First-principles data

- Hf₃PtS₄Te₄ (P2/m), +3% equibiaxial strain in (100): rev-vdW-DF2 V/N 26.7 Å^3/atom
- CaZrN₂ (R3̄m): BEEF-vdW V/N 13.5 Å^3/atom